First-principles data

With HSE06 + transition-state theory with r²SCAN prefactors, we obtain for an interstitially incorporated H2 molecule in amorphous indium-zinc oxide (In:Zn molar ratio of 1:2) (averaged over sites lining the voids) (remark: a learned potential made the glass; not checked against measurements) a log10 of the hop frequency (s⁻¹) of H2 over its lowest migration barrier at 100 °C, q = 0 of -2.9, a log10 of the hop frequency (s⁻¹) of H2 over its lowest migration barrier at 250 °C, q = 0 of 1.5 and a log10 of the hop frequency (s⁻¹) of H2 over its lowest migration barrier at 400 °C, q = 0 of 3.9.
Calculations on the reaction Br2 + In(OH)2(SbH2)(H2O) → SbH2Br + InBr(OH)2(H2O) in aqueous solution (purely implicit solvation in pure water, undissociated molecules at 1 M) with ωB97M-V/C-PCM//B3LYP-D4 (remark: checked against only a few measurements) yield a G(products) − G(reactants) at 25 °C of -225.9 kJ/mol.
Calculations on an In atom (bonded to 4 O; to 5 O without the defect; 2.64 Å from the defect) at an O vacancy holding one H (charge +1; as H on metal; the missing O was bonded to 3 In and 1 Ga; nearest metals Ga at 1.9 Å, In at 2.2 Å, In at 2.4 Å, In at 2.6 Å and Zn at 3.3 Å) in InGaZnO4 (amorphous, low density, 5.53 g/cm³) with LAK on r²SCAN geometries (remark: such values missed their lab check, which had only other elements; a learned potential made the glass; includes a lasting rearrangement of the glass; the sign means little, as η is near 1) yield a ¹¹⁵In NMR quadrupolar coupling parameter C_Q of -182 MHz.
With DFT (PBEsol), we obtain for Ni diffusion along the Σ7 (321)[-111] symmetric tilt grain boundary in bcc W (remark: the same calculation in r2SCAN missed its lab check) an excess energy of Ni on a substitutional site over the most favorable Ni configuration there of 0.00 eV and a relative stability of the Ni interstitial/interstitialcy (energy above the lowest-energy Ni state there) of 0.35 eV.
Calculations on H* + TaF5* → HF* + TaF4* on Si-terminated TaSi2(10-12) with harmonic transition-state theory on RPBE//rev-vdW-DF2 (remark: the barrier may be too low, as DFT didn't follow the whole path) yield a common logarithm of the rate constant of the forward reaction in s⁻¹ per site, at 200 °C and unit coverages of -3.9, a common logarithm of the rate constant of the forward reaction in s⁻¹ per site, at 300 °C and unit coverages of -1.0, a common logarithm of the rate constant of the forward reaction in s⁻¹ per site, at 400 °C and unit coverages of 1.1 and a log10 kb (s⁻¹ per site, unit coverages) at 300 °C of 5.6.
Calculations on the etch step (*O)SiF3 + Cl2(g) → *OCl + SiClF3(g) (Cl2 breaking the last Si-O back bond; once the site has reacted with 1 HF) on α-quartz SiO2(0001) with 9.7 geminal silanols per nm² (1.44 nm² cell) with transition-state theory on r²SCAN+rVV10 (remark: this method missed its lab check on barriers; a lower path may exist) yield a log10 of the reaction rate per free site in s⁻¹ from the gas phase at 1 Torr and 25 °C of -44.8, a log10 of the reaction rate per free site in s⁻¹ from the gas phase at 1 Torr and 250 °C of -24.8, a log10 of the reaction rate per free site in s⁻¹ from the gas phase at 1 Torr and 600 °C of -14.1, a log10(k/s⁻¹) for barrier crossing from the adsorbed state at 25 °C of -38.3 and a log10(k/s⁻¹) for barrier crossing from the adsorbed state at 250 °C of -17.2.
With rev-vdW-DF2, we obtain for the elementary step SiF4* + * → SiF3* + F* on tetragonal WSi2(112) with Si termination (remark: DFT didn't follow the whole path) a breaking Si-F bond distance at the TS of 1.84 Å, a magnitude of the imaginary frequency at the transition state in the rigid-slab approximation of 94 cm⁻¹, a transition-state net Bader charge of the adsorbate of -0.67 e and a ZPE(TS) − ZPE(reactant state) of -0.05 eV.
With transition-state theory on r²SCAN+rVV10, we obtain for the reaction O-H* + Ru(EtCp)2 → O-Ru(EtCp)* + EtCpH (Ru(EtCp)2 = bis(ethylcyclopentadienyl)ruthenium) at a full inhibitor layer of trimethoxy(propyl)silane (bound by Si(nPr)(OMe)3 + H* → SiC5H13O2* + CH4O; 2.3 per nm²) on hydroxylated (-111) surface of monoclinic ZrO2, with 4.5 bridging OH groups per nm² (in-plane cell area 1.33 nm², pressure of the gas 10 Pa) (remark: not checked against measurements; from a constrained structure, not a true saddle; the final products' energy is unknown; with estimated vibrations) a log10(r_net / s⁻¹) per site at 150 °C, competing reactions neglected of -49.4, a log10(r_net / s⁻¹) per site at 250 °C, competing reactions neglected of -40.3 and a log10(r_net / s⁻¹) per site at 350 °C, competing reactions neglected of -34.1.
With PBEsol on HSE06 geometries, we obtain for the point defect Si_N in wurtzite GaN in P63mc (charge 0, spin 1/2, about C1 symmetry, nucleus: Ga with 3 N at 1.91 to 1.93 Å and 1 Si at 2.31 Å, 2.31 Å from the atom with the most spin) (remark: the isotropic part lacks core polarization) a ⁶⁹Ga isotropic hyperfine coupling of 188 MHz and a b(⁶⁹Ga) (axial hf term, A∥ = a + 2b) of 57.6 MHz.
With DFT (r2SCAN), we obtain for amorphous indium gallium oxide (In:Ga = 1:2 in atomic ratio) with interstitial hydrogen (charge: -1, H–Ga bonds: 1.53 Å and 2.08 Å, nearest O to H: 2.26 Å) (remark: a learned potential made the glass; this method's wavenumbers just missed their lab check) a top harmonic frequency among the H vibrations of 2068 cm⁻¹ and a q_Bader(H) of -0.43 e.
Calculations on gaseous IrF(CO)3 (name: tricarbonylfluoroiridium) with r²SCAN-D4//ωB97X-D3(BJ) (remark: not checked against measurements) yield a first vertical ionization energy of 9.32 eV, an adiabatic ionization energy (AIE) of 9.22 eV, a vertical first electron affinity of 1.40 eV, an AEA of 1.69 eV and a first VDE of the corresponding monoanion of 1.74 eV.
Calculations on 3-atom Al cluster on H-passivated Si(111) with one H per surface Si atom with r²SCAN+rVV10 (remark: this method missed its lab check; reactions weren't searched for, so a lower one may exist) yield an energy of a surface-bond-breaking form relative to the ground-state intact form of -1.59 eV.